r²SCAN+rVV10 with HSE06 band edges gives interstitial Ca in anti-Ruddlesden-Popper Ca4Sb2O (space group I4/mmm) (in the growth that favours it most) (remark: further charges may be stable) a ΔH$_f$ (E$_F$ = E$_{VBM}$ + E$_g$/2) of 1.05 eV.

r²SCAN+SOC predicts that NbMnCo$_2$ (space group P4/mmm, no. 123) has a Mn orbital moment for magnetization along the c axis of 0.011 μB and a local orbital moment on Mn for spin quantisation along the a axis of 0.013 μB.

r²SCAN+rVV10 and r²SCAN gives lithium tellurite (space group C2/c, no. 15) a hole Fröhlich coupling constant of 4.64 and a hole-polaron binding energy E$_b$ of 361 meV.

r²SCAN predicts that Sc3AuCN (space group P-3m1) has a calculated band gap with SOC of 0.00 eV.

r²SCAN+SOC predicts that Ba$_3$Bi$_2$O$_6$ (space group I4/mmm, no. 139) (remark: The undoped crystal's own electrons and holes change the coefficient by 10 μV/K or more up to 10¹⁸ per cm³ at 600 K and up to 10¹⁹ at 900 K, and the second set's often at heavier doping and lower temperature too. Those values hang on the gap, and on giving electrons and holes the same relaxation time. r2SCAN usually makes a gap too narrow. HSE06 gives these bands a gap of 1.00 eV) has an undoped conductivity σ along lattice vector a divided by scattering time τ at 300 K of 2.4e-05 ×10¹⁸ per Ω m s and an intrinsic electrical conductivity in the c direction divided by the relaxation time at 300 K of 2.3e-07 ×10¹⁸ per Ω m s.

r²SCAN+rVV10 gives PaSe$_4$Br$_6$ (space group P-1, no. 2) a conduction-band effective mass at 4° from [111] of 9.4 mₑ.

r²SCAN predicts that Ca$_3$Pt$_2$Al$_2$ (space group Pbcm, no. 57) has a Pt-site V$_{zz}$ of 30.1 ×10²¹ V/m² and a platinum electric field gradient (EFG) asymmetry parameter of 0.65.

HSE06+SOC gives hole-type charge carriers in covellite copper monosulfide (space group P6$_3$/mmc, no. 194) a S at carrier concentration 1e+21 cm⁻³ and T = 600 K of 6 uV/K.

r²SCAN+rVV10 predicts that the 197Au Mössbauer resonance in RbAuPaSe$_3$ (space group Cmcm, no. 63) has an electric quadrupole splitting at the gold nucleus of -1.09 mm/s, an Au-site V$_{zz}$ of -10.2 ×10²¹ V/m² and a gold electric field gradient (EFG) asymmetry parameter of 0.21.

r²SCAN predicts that Ti$_2$IrPd (space group P4/mmm, no. 123) has an Ir-site V$_{zz}$ of 4.68 ×10²¹ V/m² and an iridium electric field gradient (EFG) asymmetry parameter of 0.00.

r²SCAN gives Sc$_2$IrGa$_6$ (space group Cmmm, no. 65) a size of the Ir NMR quadrupolar coupling C$_Q$ of 243 MHz and a highest NQR transition frequency for Ir of 131 MHz.

r²SCAN with HSE06 band edges gives La at the Ca position in calcium metagermanate wollastonite (lattice site 2i, frac. coords [0.26, 0.43, 0.71]) a classical NMP hole-capture barrier (initial charge state 0) of 0.50 eV and an emission peak energy for radiative hole capture in charge state 0 of 2.18 eV.

r²SCAN predicts that silicon carbide (space group P6$_3$mc, no. 186) has an electron polaron coupling constant α of 0.372, an electron polaron binding energy E$_p$ of 45 meV and a polaronic electron mass of 0.51 mₑ.

r²SCAN+SOC gives Ti$_2$Nb$_2$Co (space group I4/mmm, no. 139) a MCA constant of -0.081 MJ/m³ and an anisotropy energy E$_{ani}$ of -0.040 meV per magnetic atom.

HSE06 predicts that an O vacancy defect in BaZn$_2$(PO$_4$)$_2$ (space group P2$_1$/c, no. 14) (4e Wyckoff site, (x, y, z) = (0.44, 0.65, 0.62)) (remark: further charges may be stable) has a (+2/0) thermodynamic transition level above the valence band edge of 2.46 eV and a (+2/0) thermodynamic transition level below the conduction band edge of 3.66 eV.

HSE06 predicts that a Si vacancy defect in AgCuZnSiTe$_4$ (space group I-4, no. 82) has a (0/-1) thermodynamic transition level above the valence band edge of 0.46 eV and a (0/-1) thermodynamic transition level below the conduction band edge of 0.53 eV.

r²SCAN predicts that Co$_3$Ir (space group Pmm2, no. 25) has an Ir-site V$_{zz}$ of 4.47 ×10²¹ V/m², an iridium electric field gradient (EFG) asymmetry parameter of 0.78, a size of the Ir NMR quadrupolar coupling C$_Q$ of 88.2 MHz and a highest NQR transition frequency for Ir of 48.4 MHz.

HSE06 predicts that an oxygen divacancy in theta-aluminum oxide has a metastable (+2/+1) thermodynamic transition level above the valence band edge of 3.42 eV, a metastable (+2/+1) thermodynamic transition level below the conduction band edge of 3.15 eV, a metastable (+1/0) thermodynamic transition level above the valence band edge of 3.42 eV and a metastable (+1/0) thermodynamic transition level below the conduction band edge of 3.15 eV.

r²SCAN gives Au$_2$In$_3$ (space group P6$_3$/mmc, no. 194) an Au-site V$_{zz}$ of -12.5 ×10²¹ V/m², a gold electric field gradient (EFG) asymmetry parameter of 0.00, a size of the Au NMR quadrupolar coupling C$_Q$ of 166 MHz and a highest NQR transition frequency for Au of 82.8 MHz.

r²SCAN+SOC predicts that Sc$_5$Co$_4$In (space group P4/mmm, no. 123) has a MCA constant of -0.067 MJ/m³ and an anisotropy energy E$_{ani}$ of -0.018 meV per magnetic atom.

r²SCAN+rVV10 with HSE06 band edges gives I-42d ZnGeP2(101) on I-42d CuAlS2(101), fit 2 (remark: this method missed its lab check) a VBO (film relative to the substrate) of 0.82 eV and a CBO (film relative to the substrate) of -0.45 eV.

r²SCAN predicts that YMgCo$_2$Ge$_2$ (space group P-3m1, no. 164) has a Curie–Weiss temperature of 129 K.

r²SCAN with HSE06 band edges predicts that Cl at the O position in zinc tungstate (space group P2/c, no. 13) (4g site at (0.24, 0.12, 0.6), under growth conditions most favorable to the defect) has a ΔH$_f$ (E$_F$ = E$_{VBM}$ + E$_g$/2) of 0.84 eV.

r²SCAN predicts that CaMg$_2$Pt (space group Pnma, no. 62) has a lowest bulk plasmon energy of 7.99 eV.

r²SCAN+rVV10 gives ordered Cs$_3$AuBr$_{1.5}$Cl$_{0.5}$ (space group C2/m, no. 12) an Au-site V$_{zz}$ of 0.31 ×10²¹ V/m², a gold electric field gradient (EFG) asymmetry parameter of 0.22, a size of the Au NMR quadrupolar coupling C$_Q$ of 4.14 MHz and a highest NQR transition frequency for Au of 2.09 MHz.

r²SCAN+rVV10 with HSE06 band edges predicts that a tetragonal BiOCl(001)/rhombohedral RbHoS$_2$(10-11) stack (remark: 4f levels left out; this method missed its lab check) has a CBO (film relative to the substrate) of -2.78 eV.

r²SCAN predicts that the 193Ir Mössbauer resonance in Zr$_3$Fe$_2$Ir (space group P4/mmm, no. 123) has an electric quadrupole splitting at the iridium nucleus of -1.81 mm/s, an Ir-site V$_{zz}$ of -11.7 ×10²¹ V/m² and an iridium electric field gradient (EFG) asymmetry parameter of 0.00.

r²SCAN+rVV10 gives Tl2Hg2PdCl8 (space group C2/m) a thallium electric field gradient (EFG) asymmetry parameter of 0.13, a Hg-site V$_{zz}$ of -50.9 ×10²¹ V/m², a mercury electric field gradient (EFG) asymmetry parameter of 0.29, a size of the Hg NMR quadrupolar coupling C$_Q$ of 477 MHz and a highest NQR transition frequency for Hg of 242 MHz.

r²SCAN+SOC gives Cs$_2$GeSe$_4$ (space group C2/m, no. 12) a ratio of electrical conductivity to relaxation time along the highest-conductivity axis at 900 K without doping of 9.6e-05 ×10¹⁸ per Ω m s, a σ/τ (no doping, second principal direction, T = 900 K) of 1.2e-05 ×10¹⁸ per Ω m s and an undoped σ/τ along the least conducting axis at 900 K of 6.3e-06 ×10¹⁸ per Ω m s.

r²SCAN gives Co$_2$RhIr$_2$ (space group Cmmm, no. 65) a rhodium electric field gradient (EFG) asymmetry parameter of 0.71.

r²SCAN shifted to the HSE06 gap gives Ca$_2$AlF$_8$ (space group C2/m, no. 12) an absorption coefficient at 589 nm from direct transitions of 25 per μm.

HSE06 predicts that a pair made of Sr at the La position and an Al vacancy defect in rhombohedral LAO (space group R-3c, no. 167) (remark: a level of Sr_La–v_Al may be missing) has an association energy (positive if bound) for Fermi energy at mid-gap of -0.39 eV and an association energy (positive if bound) for Fermi energy at the conduction band edge of -0.39 eV.